* monoclinic ordered LaP$_{0.8}$Sb$_{0.2}$(100) surface [C2/m], 6.2 Å thick: vdW-DF-cx work function 2.68 eV
* tetragonal Y$_2$SiSe(110) surface [I4$_1$/amd], 8.1 Å thick: DFT (r2SCAN) work function 3.69 eV